Computed values

Crystal	Space group	System	Method	Remark	Top optical phonon [cm-1]
K<sub>2</sub>InBiIBr<sub>5</sub>	P1	-	PBEsol	without LO-TO splitting	143
InAl<sub>3</sub>P<sub>2</sub>Sb<sub>2</sub>	R3m	+1.5% biaxial strain in the (0001) plane, other dimensions held	PBEsol	without LO-TO splitting	415
In5P2AsSb2	R3m	-	MACE-MPA-0 (machine-learned potential)	without LO-TO splitting	310
distrontium stannate (Sr<sub>2</sub>SnO<sub>4</sub>)	Cmce	-1% biaxial strain in the (100) plane	HSE06	without LO-TO splitting	777
Sc<sub>3</sub>In<sub>3</sub>Al<sub>2</sub>N<sub>8</sub>	P2/m	-3% uniaxial strain along [010], other dimensions held	r²SCAN	without LO-TO splitting	704
CoCu<sub>4</sub>Sn	F-43m	-	PBEsol	not the ground state; without LO-TO splitting	374
YScPt	P4/nmm	-	PBEsol	without LO-TO splitting	259
Ti<sub>2</sub>CuGe	P4/mmm	-0.5% biaxial strain in the (001) plane	optB88-vdW	without LO-TO splitting	301